DFT results

Q: What does PET-OMat-S (machine-learned potential) give for SiNbTa2O8 (P-4m2, tetragonal) (remark: without LO-TO splitting)?
A: The top zone-centre optical mode is 672 1/cm.

Q: What does r2SCAN give for alpha-cristobalite SiO2 (P41212)?
A: The energy relative to the C2221 phase is -1.83 meV/atom.

Task: estimate the LAK result for ordered Sn0.375Si0.625 (P3m1, trigonal).
Answer: calculated Eg 0.00 eV

Q: What does PBE give for ordered Hf0.25Zr0.75O2 (C222, orthorhombic) ((100) biaxial strain, ε = -1.5%) (remark: doubtful)?
A: The harmonic mean of the directional hole effective masses is 1.920 m_0.

Task: estimate the PBEsol result for orthorhombic barium dibromide.
Answer: average electron effective mass 0.65 m_0

Task: estimate the PET-MAD-S 1.6+D3(BJ) (machine-learned potential) result for ordered YTa0.5Nb0.5O4 (C222, orthorhombic).
Answer: cell volume per atom 14.6 A^3/atom

Q: What does r2SCAN give for CdZn2O3 (P6_3mc, hexagonal) (+1.6% uniaxial deformation along [0001])?
A: The energy difference ΔE with respect to the unstrained lattice is 1.482 meV/atom and the uniaxial stress σ (positive in tension) is 2.307 GPa.

Q: What does PET-MAD-S 1.6 (machine-learned potential) give for ordered Ge0.5Sn0.5HfC (P3m1, trigonal)?
A: The lowest optical-branch frequency at the BZ center (negative for an imaginary mode) is 49.18 1/cm.